Simulation summary

| Formula | Symmetry | System | Theory | Remark | Result |
|---|---|---|---|---|---|
| CuTa | - | film with its surfaces parallel to the (101) planes, about 10 Å thick ({221} on the underlying cubic axes), with Al for the outermost Cu | DFT (PBEsol) | - | mean nearest-neighbor separation 2.605 Å; out-of-plane distance between the outermost atoms 9.732 Å; shortest interatomic distance between a substituted site and the remainder of the film 2.496 Å |
| TiHf3C2N2 | C2/m | V_C^{0} (next to 6 Hf), 48-atom cell | HSE06 hybrid DFT | - | DOS within ~0.4 eV of EF 0.214 states/eV per atom |
| CsLiHgSe2 | C2/m | neutral Se vacancy, 30-atom cell | DFT (PBEsol) | - | calculated widest band gap in the vicinity of the Fermi level 1.790 eV; calculated occupied-unoccupied gap 1.790 eV |
| vacancy-ordered double perovskite cesium hexachlorotellurate | Fm-3m | V_Cl^{0}, 36-atom cell, from the pure elements | DFT (PBEsol) | - | formation energy 1.99 eV |
| Ag2MnGeS4 | I-4 | - | PBE0 | - | calculated widest band gap in the vicinity of the Fermi level 2.997 eV; calculated occupied-unoccupied gap 2.997 eV; maximum atom-resolved spin moment 4.418 μ_B |
| Cu3Sc3SeS5 | P31m | - | MACE-MPA-0 (machine-learned potential) | - | average volume per atom 18.9 Å^3/atom |
| ZnAl2GaCo3 | C2/m | - | PBEsol+DMFT | - | largest long-lived d-shell local moment in the paramagnetic state 0.226 μ_B; largest instantaneous d-shell moment m_inst 1.332 μ_B; quasiparticle mass enhancement 1.477 |
| PbAt2 | R-3m | two-dimensional crystal, 2 layers | DFT-LDA | - | conduction band minimum below the vacuum level 4.32 eV |
| SnNbS2Se2 | C2/m | two-dimensional crystal, 2 layers | HSE06+D3(BJ) | - | calculated E_gap 0.00 eV |
| AuKS3 | C2/c | - | HISS | - | calculated widest band gap in the vicinity of the Fermi level 3.220 eV; calculated occupied-unoccupied gap 3.220 eV |
| Sr3Ca4 | I4/mmm | (101) surface, 9.0 Å film | WC | - | WF 1.34 eV |
| Sn2Si2Ge3 | P1 | V_Ge^{0} (site 5 of 6), 42-atom cell, from the pure elements | DFT (PBEsol) | doubtful: a label or description may not fit the structure that was computed | formation energy 2.40 eV |
| Cu2Pt2Co(11-20) | R3m | 4.0 Å film | HSE06 hybrid DFT | - | WF 4.44 eV |
| Pd4Se7S | P3m1 | - | r²SCAN+D3(BJ) | - | DOS within ~0.4 eV of EF 0.366 states/eV per atom; alloy formation enthalpy from the P-3m1 parent compounds PdSe2 and PdS2 2.015 meV atom⁻¹ |
| CrPSe4 | P-1 | Li_i^{0}, 36-atom cell | r²SCAN+rVV10 | - | net spin magnetisation per cell 19 μ_B; maximum atom-resolved spin moment 3.314 μ_B |
| PtNi2CuAl4 | P4mm | Cd substituting for Al (next to 6 Al and 8 Ni), 1 in 16 | optB86b-vdW | - | DOS within ~0.4 eV of EF 0.355 states/eV per atom |
| ZrNH | P4/nmm | - | B1WC | - | calculated E_gap 0.84 eV |
| SnInHf4 | P4/mcc | - | SevenNet-0 (machine-learned potential) | - | lowest Γ-point phonon frequency excluding acoustic modes (imaginary reported as negative) -29.64 cm-1 |
| Hf2Cu2In2Se5S | Pm | - | PET-OMat-S (machine-learned potential) | - | arithmetic mean of the Voigt and Reuss shear moduli 19.01 GPa; Hill Young's modulus EH 48.57 GPa; highest Γ-point phonon frequency of the simulation cell 291.9 cm-1; alloy formation enthalpy from the P21/m parent compounds InCuHfSe3 and InCuHfS3 1.435 meV atom⁻¹; ν_VRH 0.278; longitudinal wave speed cL in a polycrystal 3.091 km/s |
| Ga8PAs7 | Pmm2 | - | r2SCAN meta-GGA | - | unit cell dimension a 3.987 Å; lattice constant b 15.96 Å; c-axis length 5.635 Å |
| Mo4W2Ta3 | P-3m1 | V_Mo^{0} (next to 1 Mo, 4 Ta and 3 W), 36-atom cell | r2SCAN meta-GGA | - | DOS within ~0.4 eV of EF 0.545 states/eV per atom |
| LaCa3Ge2 | Pmc21 | - | PET-MAD-S 1.6 (machine-learned potential) | without LO-TO splitting | ω_max(Γ) 217 cm-1 |
| Y4AlZn5 | Amm2 | - | HSE06 hybrid DFT | doubtful: it includes the strain energy of another functional's geometry | alloy formation enthalpy from the Cmcm parent compounds Y2Al3 and Y2Zn3 -5.620 meV atom⁻¹ |
| ZnCd3STe3 | Amm2 | V_Te^{0} (next to 3 Cd and 1 Zn), 32-atom cell | HSE06 hybrid DFT | - | average outward displacement of the defect's nearest neighbors -0.307 Å; maximum host-atom displacement 0.835 Å |